First-principles data

Calculations on a surface W atom (bonded to 10 W, and to C and Al of the adsorbate; 0.1 Å above the adsorbate-free surface's top heavy atom; one of 2 alike) beside intact adsorbed AlEt3 on bare W(110) (coverage 0.88 per nm²) with RPBE ΔSCF on r2SCAN+rVV10 geometries (remark: its lab check passed, but had no case like this; at best metastable, as a reacted form is lower) yield a binding energy of the W 4f7/2 photoemission line (zero at the Fermi level, calibrated using one measured line) of 31.12 eV and a tungsten 4f7/2 core-electron binding energy shift (ΔCEBE) from the same level in the substrate of -0.27 eV.